Calculated properties

GGA-PBE gives the rubidium potassium cadmium chloride RbKCd₂Cl₆ in P4/mmm an energy of mixing from RbCdCl3 and KCdCl3 in the Pm-3m structure of -0.001 meV/atom.